## Sc6Ni16Ge7 [Fm-3m], interstitial C
r2SCAN meta-GGA results
binding energy (BE) of one additional C atom: 0.73 eV
volume occupied by a single inserted C atom: -0.9 Å³
net cell magnetic moment change ΔM for one added C atom: -1.65 Bohr magnetons

## TaNi12Ge3 [P4/mmm], interstitial C
GGA-PBEsol results
binding energy (BE) of one additional C atom: -1.59 eV
volume occupied by a single inserted C atom: 8.4 Å³
net cell magnetic moment change ΔM for one added C atom: 0.00 Bohr magnetons

## KBaPd6 [P-6m2], interstitial C (C_i)
r2SCAN meta-GGA results
binding energy (BE) of one additional C atom: -0.48 eV
volume occupied by a single inserted C atom: 20.5 Å³
net cell magnetic moment change ΔM for one added C atom: -1.88 Bohr magnetons

## Ni4GaGe [Pmn21], interstitial C (C_i)
r2SCAN meta-GGA results
binding energy (BE) of one additional C atom: -2.23 eV
volume occupied by a single inserted C atom: 9.8 Å³
net cell magnetic moment change ΔM for one added C atom: 0.00 Bohr magnetons

## Sc6Pd16Si7 [Fm-3m], interstitial C (C_i)
r2SCAN meta-GGA results
binding energy (BE) of one additional C atom: 0.90 eV
volume occupied by a single inserted C atom: -5.1 Å³
net cell magnetic moment change ΔM for one added C atom: 0.00 Bohr magnetons

## Fe2VAl [Fm-3m], interstitial C (C_i)
r2SCAN meta-GGA results
remark: may include the filling of a band
binding energy (BE) of one additional C atom: -2.64 eV

## Y8Ru3Pd21 [Fm-3m], interstitial C (C_i)
r2SCAN meta-GGA results
binding energy (BE) of one additional C atom: 1.77 eV
volume occupied by a single inserted C atom: -1.1 Å³
net cell magnetic moment change ΔM for one added C atom: 0.00 Bohr magnetons

## Ho6Ni13Ga3 [R-3m], interstitial C
r2SCAN meta-GGA results
remark: 4f moments left out
binding energy (BE) of one additional C atom: 0.69 eV
volume occupied by a single inserted C atom: -2.7 Å³
net cell magnetic moment change ΔM for one added C atom: 0.00 Bohr magnetons